DFT results

- amorphous GaZnO_x (Ga/Zn = 5/1), Ga atom (bonded to 4 O; to 5 O without the defect; 3.63 Å from the defect) at an O vacancy holding one H (charge +1; as H on metal; the missing O was bonded to 3 Ga and 1 Zn; nearest metals Ga at 1.7 Å, Ga at 2.1 Å, Ga at 2.3 Å, Zn at 2.8 Å and Ga at 3.5 Å): r2SCAN (remark: not checked against measurements; a learned potential made the glass; without the cell's charged background, about 0.2 eV higher per unit of positive charge; with the core hole its sign may differ) initial-state Ga 1s binding-energy shift (relative to its element's mean in the defect-free film) 0.24 eV, initial-state Ga 1s binding-energy shift (relative to the same atom without the defect) 0.12 eV
- amorphous In-Ga oxide (In:Ga = 1:5), Ga atom (bonded to 4 O; 3.29 Å from the defect) at interstitial H (charge -1; as H on metal; nearest metals Ga at 1.6 Å, Ga at 2.3 Å, Ga at 2.4 Å, Ga at 2.8 Å and Ga at 3.0 Å): r2SCAN (remark: not checked against measurements; a learned potential made the glass; usually not the lowest form at this charge; without the cell's charged background, about 0.2 eV higher per unit of positive charge; with the core hole its sign may differ) initial-state Ga 1s binding-energy shift (relative to its element's mean in the defect-free film) 0.16 eV, initial-state Ga 1s binding-energy shift (relative to the same atom without the defect) 0.06 eV
- amorphous InGaO_x (In/Ga = 1/2), Ga atom (bonded to 5 O; 2.85 Å from the defect) at an O vacancy holding two H (charge +2; as one H on metal and a hydroxyl; the missing O was bonded to 3 Ga; nearest metals Ga at 1.8 Å, Ga at 2.3 Å, Ga at 2.7 Å, Ga at 3.0 Å and Ga at 3.0 Å): r2SCAN (remark: not checked against measurements; a learned potential made the glass; without the cell's charged background, about 0.2 eV higher per unit of positive charge; with the core hole its sign may differ) initial-state Ga 1s binding-energy shift (relative to its element's mean in the defect-free film) 0.30 eV, initial-state Ga 1s binding-energy shift (relative to the same atom without the defect) 0.01 eV
- amorphous Ga2O3 (a-Ga2O3), Ga atom (bonded to 5 O; 3.31 Å from the defect) at an O vacancy (charge +2; the missing O was bonded to 3 Ga; nearest metals Ga at 1.4 Å, Ga at 2.0 Å, Ga at 2.3 Å, Ga at 2.7 Å and Ga at 3.3 Å): r2SCAN (remark: not checked against measurements; a learned potential made the glass; without the cell's charged background, about 0.2 eV higher per unit of positive charge; with the core hole its sign may differ) initial-state Ga 1s binding-energy shift (relative to its element's mean in the defect-free film) -0.16 eV, initial-state Ga 1s binding-energy shift (relative to the same atom without the defect) -0.32 eV
- amorphous GaZnO_x (Ga/Zn = 1/2), Ga atom (bonded to 4 O; 3.43 Å from the defect) at interstitial H (charge -1; as H on metal; nearest metals Zn at 1.6 Å, Ga at 2.9 Å, Zn at 3.0 Å, Zn at 3.2 Å and Ga at 3.4 Å): r2SCAN (remark: not checked against measurements; a learned potential made the glass; usually not the lowest form at this charge; without the cell's charged background, about 0.2 eV higher per unit of positive charge; with the core hole its sign may differ) initial-state Ga 1s binding-energy shift (relative to its element's mean in the defect-free film) 0.23 eV, initial-state Ga 1s binding-energy shift (relative to the same atom without the defect) 0.00 eV
- amorphous indium gallium zinc oxide with an atomic ratio of In:Ga:Zn = 2:3:1, Ga atom (bonded to 4 O; 3.86 Å from the defect) at interstitial H (charge +1; as a hydroxyl; nearest metals Zn at 2.3 Å, Ga at 2.6 Å, In at 2.6 Å, In at 2.7 Å and Ga at 2.9 Å): r2SCAN (remark: not checked against measurements; a learned potential made the glass; without the cell's charged background, about 0.2 eV higher per unit of positive charge; with the core hole its sign may differ) initial-state Ga 1s binding-energy shift (relative to its element's mean in the defect-free film) -0.48 eV, initial-state Ga 1s binding-energy shift (relative to the same atom without the defect) 0.10 eV
- amorphous indium gallium zinc oxide with an atomic ratio of In:Ga:Zn = 1:3:2, Ga atom (bonded to 4 O; 3.61 Å from the defect) at an O vacancy (charge 0; the missing O was bonded to 1 In, 1 Ga and 2 Zn; nearest metals In at 1.5 Å, Zn at 1.8 Å, Ga at 2.0 Å, Zn at 2.5 Å and Ga at 3.6 Å): r2SCAN (remark: not checked against measurements; a learned potential made the glass; with the core hole its sign may differ) initial-state Ga 1s binding-energy shift (relative to its element's mean in the defect-free film) 0.15 eV, initial-state Ga 1s binding-energy shift (relative to the same atom without the defect) 0.05 eV
- amorphous In-Ga-Zn oxide (In:Ga:Zn = 1:4:1), Ga atom (bonded to 4 O and 1 H; to 4 O without the defect; 1.81 Å from the defect) at interstitial H (charge -1; as H on metal; nearest metals Ga at 1.6 Å, Ga at 1.8 Å, Zn at 2.8 Å, Ga at 3.1 Å and In at 3.2 Å): r2SCAN (remark: not checked against measurements; a learned potential made the glass; usually not the lowest form at this charge; without the cell's charged background, about 0.2 eV higher per unit of positive charge; with the core hole its sign may differ) initial-state Ga 1s binding-energy shift (relative to its element's mean in the defect-free film) 0.41 eV, initial-state Ga 1s binding-energy shift (relative to the same atom without the defect) -0.13 eV